First-principles data

(001)Si/SiO2 structure (model no. 3), Si atom (bonded to 1 H at 1.47 Å and 3 Si at 2.32 to 2.33 Å; bonded to the added H; 2.1 Å into the Si from the interface) at a Si vacancy with added 3 H (charge -1; 3.3 Å into the Si from the interface) in a stack by HSE06 ΔSCF (remark: atoms' shifts narrowly missed their lab check; one small model of the interface; the frozen core made Si's shifts 12% too large in test molecules) → BE(Si 2p) − mean BE(Si 2p inside defect-free Si) -0.57 eV